DFT (r2SCAN) gives Au substituting for Pd in Y3IrPd2Al3 (P31m) (1 in 6) a lattice parameter along the a axis of 7.042 Å, a lattice constant c of 4.151 Å, a ⟨d⟩ from the doped site to its 9 NNs of 2.935 Å and a relative change in volume per atom of 0.609 %.